Task: estimate the CCSD(T)//PBE0-D3(BJ) result for the gas-phase reaction NiCl2(cod) → NiCl2 + cod (cod: 1,5-cyclooctadiene) (remark: not checked against measurements; a ground state's spin is unsure; the program warned about an electronic state).
Answer: bond dissociation enthalpy, ΔH_298 134.1 kJ/mol

Task: estimate the CCSD(T)//PBE0-D3(BJ) result for the gas-phase reaction GeMe3(O2CH) → GeMe3 + O2CH (remark: not checked against measurements; a large T1 diagnostic; the program warned about an electronic state).
Answer: bond dissociation enthalpy, ΔH_298 451.0 kJ/mol